Calculated properties

compound, system, method, remark, result
CH3CH2CH2* on Co(0001), -, rev-vdW-DF2, this method missed its lab check, formation energy referenced to gas-phase CH4 and H2 1.49 eV
nitrogen substituting for oxygen in amorphous indium gallium oxide with In:Ga = 3:1, "EF = EC, relative to ½N2 and ½O2, O site with In neighbors at 2.15, 2.16, 2.17 and 2.21 Å in the pristine host", hybrid DFT (HSE06), "a learned potential made the glass; not checked against measurements, and a related check on crystals missed; one site in one model", "defect formation energy, q = -1 3.85 eV"